Calculated properties

interstitial H near the interface of amorphous Al2O3 on amorphous SiO2, 1.5 Å into the amorphous Al2O3 from interface 1, bonded to 1 O at charge +1, bonded to 2 Al at charge -1 by TASK (remark: one site in one model; the H stays a proton, with its electrons on the stack's own atoms; its depth differs with its charge; the same calculation in HSE06 missed its lab check) => effective correlation energy U (charge 0) -3.81 eV
the gas-phase protolysis HfCl4 + CH3SH → Hf(CH3S)Cl3 + HCl by transition-state theory with Eckart tunneling on ωB97M-V//ωB97X-D3(BJ) (remark: this method missed its lab check on rates) => log10 of the rate constant in cm³ molecule⁻¹ s⁻¹ (100 °C, high-pressure limit) -22.9, log10 of the rate constant in cm³ molecule⁻¹ s⁻¹ (200 °C, high-pressure limit) -21.0, log10 of the rate constant in cm³ molecule⁻¹ s⁻¹ (300 °C, high-pressure limit) -19.7, log10 of the rate constant in cm³ molecule⁻¹ s⁻¹ (400 °C, high-pressure limit) -18.8